Computed values

## Y2ScAlN4 (space group R3m), R3m order with 10% unlike pairs
DFT-PBE results
remark: doubtful: it includes the strain energy of another functional's geometry
total energy minus that of the R3m configuration in which 20% of pairs are unlike: 12.47 meV/atom